DFT results

Interstitial Cl in Hf in P63/mmc (most stable site, Cl next to 6 Hf) was studied in r²SCAN, where its Cl LVM energy (lowest of 3 modes, fixed host) equals 42 meV, its energy quantum of the second-highest of the three localised chlorine vibrations with the host held fixed equals 42 meV and its highest Cl vibrational frequency ħω in the rigid-lattice approximation equals 44 meV.